Simulation summary

compound  symmetry  case  theory  remark  result  experiment
In5GaTe8  I-4  -  DFT-HSE06  doubtful: it includes the strain energy of another functional's geometry  ΔE_f -0.32 eV atom⁻¹  -
Sc3TiN2  P63/mmc  at 6 GPa  vdW-DF2  -  density of states N(E) averaged over approximately E_F ± 0.4 eV 0.740 states/eV per atom  -
Ir5Ni2Si2Ge2  P3m1  -  PET-OMat-S (machine-learned potential)  -  lowest zone-center optical phonon frequency (negative if imaginary) 21.79 1/cm  -
C2H4O2SSe  Pc  at 1.5 GPa  rVV10  -  directional harmonic mean hole mass ⟨1/m_h*⟩⁻¹ 1.374 m₀  -
AsOF  Cc  +2% biaxial strain in the (100) plane  HSE06+D3  -  a-axis length 4.619 Å; unit-cell parameter b 10.05 Å; lattice parameter c 4.681 Å; mass density 3.365 g/cm³; average nearest-neighbour interatomic distance 1.773 Å; minimum distance from F to its nearest neighbors 1.778 Å  -
UAs  Fm-3m  -  DFT (LDA)  -  calculated electronic band gap 0.00 eV  band gap 0 eV (a metal, no gap)
MgLaYO4  Aem2  -  SCAN  -  m_e* 1.13 m₀  -
RhCoAl2  Fm-3m  -  MACE-MPA-0 (machine-learned potential)  -  K_0 192 GPa  -
YCo2P2  P4/nmm  -  DFT-HSE06  -  net magnetic moment μ 0.19 μB per atom  -
V5ReRu4  P4/mmm  -  r2SCAN+rVV10  -  calculated electronic band gap 0.00 eV  -
FeCoPt2Ni2  P-6m2  at 2 GPa  DFT-PBEsol  -  calculated electronic band gap 0.00 eV  -
CoPdNi4  C2/m  -3% uniaxial strain along [100]  DFT-PBEsol  -  a-axis length 10.46 Å; unit-cell parameter b 2.561 Å; lattice parameter c 5.121 Å; mass density 9.966 g/cm³; average nearest-neighbour interatomic distance 2.440 Å; minimum distance from Pd to its nearest neighbors 2.531 Å  -